When a freestanding sheet of In2S3 (space group No. 8) (number of layers: 3) is calculated with r2SCAN+D3(BJ) (remark: doubtful), the ionization potential is 6.8 eV. We ran HSE12+SOC on the (100) surface of Cd2HgSe2Te (space group Imm2) (11.0 Å film) and found that its ionization potential is 5.8 eV. We ran r2SCAN+D3(BJ) on a freestanding sheet of InSeF (space group No. 12) (number of layers: 2) and found that its ionization potential is 6.3 eV. We ran HSE06+D3(BJ) on a freestanding sheet of ScSbSe2Te (space group No. 8) (1L) (remark: doubtful) and found that its ionization potential is 5.4 eV. When the (010) surface of ordered ZnSe0.5Te0.5 (space group No. 8) (slab thickness = 6.2 Å) is calculated with r2SCAN+D4, the ionization potential is 5.7 eV. We ran DFT-HSE06 on the (100) surface of InAlPAs (space group No. 25) (slab thickness = 10.2 Å) and found that its ionization potential is 5.7 eV. We ran DFT-HSE06 on a (010) film of MgCdZnTe3 (about 9 Å thick (on the ordered crystal's own axes), with S for the outermost Te) and found that its ionization potential is 6.1 eV. When the (001) surface of BiInS3 (space group No. 62) (slab thickness = 6.5 Å) is calculated with r2SCAN+SOC, the ionization potential is 6.2 eV. When a freestanding sheet of PdSnSe4 (space group No. 12) (1L) is calculated with DFT (LDA), the ionization potential is 5.8 eV. When a freestanding sheet of HgNO3I (space group No. 62) (1L) is calculated with rVV10, the ionization potential is 6.6 eV. When the (100) surface of K2CaBr4 (space group No. 12) (slab thickness = 12.2 Å) is calculated with DFT-r2SCAN, the ionization potential is 6.4 eV. We ran N12-SX on the (100) surface of Na2CdTiO4 (space group I-4) (12.7 Å film) and found that its ionization potential is 6.8 eV. When the (100) surface of Ag2TeI4 (space group No. 87) (slab thickness = 16.0 Å) is calculated with HLE17, the ionization potential is 7.5 eV. We ran SCAN+rVV10 on a (100) film of AgBS2 (about 13 Å thick (on the ordered crystal's own axes), with Te for the outermost S) and found that its ionization potential is 5.3 eV. We ran vdW-DF2 on the (100) surface of SrNbNO2 (space group I4cm) (8.3 Å film) and found that its ionization potential is 4.9 eV. When the (11-20) surface of CaAuSb (space group No. 186) (slab thickness = 9.3 Å) is calculated with TASK, the ionization potential is 3.3 eV. When the (11-20) surface of Cs2PdTeO6 (space group P-3m1) (9.6 Å film) is calculated with DFT-HSE06, the ionization potential is 7.1 eV. We ran HISS on the (001) surface of BaCdS2 (space group No. 62) (slab thickness = 6.9 Å) and found that its ionization potential is 7.0 eV. When the (001) surface of CsO3 (space group No. 14) (slab thickness = 7.7 Å) is calculated with TASK (remark: doubtful: the cells may differ in a second way, such as a distortion that only some of them made, so their differences needn't come from the stated change), the ionization potential is 3.9 eV. We ran MS0 on the (11-20) surface of In3Ga2As4Sb (space group No. 160) (slab thickness = 4.2 Å) and found that its ionization potential is 5.2 eV. When a freestanding sheet of MgSnGe2O6 (space group No. 146) (number of layers: 2) is calculated with rVV10 (remark: doubtful), the ionization potential is 5.5 eV. When a (010) film of Ca2VO4 (about 14 Å thick (on the ordered crystal's own axes), with Pb for the outermost Ca) is calculated with DFT-HSE06, the ionization potential is 5.2 eV. We ran HSE12 on the (100) surface of ordered PbSe0.5Te0.5 (space group No. 129) (slab thickness = 8.9 Å) and found that its ionization potential is 5.0 eV. We ran DFT-r2SCAN on the (11-20) surface of IrF3 (space group No. 167) (slab thickness = 12.4 Å) and found that its ionization potential is 7.1 eV. We ran DFT-HSE06 on a freestanding sheet of Cr2Se2ClI (space group No. 25) (number of layers: 2) (remark: doubtful) and found that its ionization potential is 6.7 eV. When the (11-20) surface of ordered GeS0.5Te0.5 (space group No. 160) (slab thickness = 8.0 Å) is calculated with optB86b-vdW, the ionization potential is 4.9 eV. When the (001) surface of CdZrF6 (space group Fm-3m) (12.7 Å film) is calculated with WC, the ionization potential is 9.5 eV. We ran SCAN+rVV10 on the (010) surface of LuH2O2Cl (space group No. 11) (slab thickness = 5.2 Å) and found that its ionization potential is 7.6 eV. When a freestanding sheet of Pt3TeS2Se3 (space group No. 8) (number of layers: 3) is calculated with DFT (LDA) (remark: doubtful), the ionization potential is 4.8 eV. When the (11-20) surface of Na2LiCoH6 (space group No. 164) (slab thickness = 7.5 Å) is calculated with DFT-r2SCAN, the ionization potential is 4.5 eV. We ran DFT-HSE06 on the (100) surface of FrAuI2Cl (space group No. 139) (slab thickness = 16.2 Å) and found that its ionization potential is 6.5 eV. When a freestanding sheet of Sb2SSeI2 (space group No. 6) (number of layers: 2) is calculated with r2SCAN+D3(BJ) (remark: doubtful), the ionization potential is 5.7 eV.